Within r²SCAN, GaAlO3 (R-3) is found to have a Debye velocity vD of 5.43 km s⁻¹, a maximum sound velocity over all directions of 9.32 km s⁻¹, a speed of the slowest acoustic mode in its slowest direction of 4.22 km s⁻¹, a longitudinal acoustic impedance of the polycrystalline aggregate of 46.9 MRayl and a Cahill–Watson–Pohl κL,min at T = 300 K of 1.63 W/(m·K).
Within r²SCAN, AlSi3C3N (P3m1) is found to have a Debye velocity vD of 8.12 km s⁻¹, a maximum sound velocity over all directions of 12.69 km s⁻¹, a speed of the slowest acoustic mode in its slowest direction of 6.64 km s⁻¹, a longitudinal acoustic impedance of the polycrystalline aggregate of 38.4 MRayl and a Cahill–Watson–Pohl κL,min at T = 300 K of 1.71 W/(m·K).
Within optB86b-vdW, Be2PdBr6 (C2/m) is found to have a Debye velocity vD of 1.29 km s⁻¹, a maximum sound velocity over all directions of 3.47 km s⁻¹, a speed of the slowest acoustic mode in its slowest direction of 0.80 km s⁻¹, a longitudinal acoustic impedance of the polycrystalline aggregate of 9.2 MRayl and a Cahill–Watson–Pohl κL,min at T = 300 K of 0.29 W/(m·K).
Within r²SCAN, Cs2UO4 (I4/mmm) is found to have a Debye velocity vD of 2.00 km s⁻¹, a maximum sound velocity over all directions of 4.61 km s⁻¹, a speed of the slowest acoustic mode in its slowest direction of 1.31 km s⁻¹, a longitudinal acoustic impedance of the polycrystalline aggregate of 22.7 MRayl and a Cahill–Watson–Pohl κL,min at T = 300 K of 0.52 W/(m·K).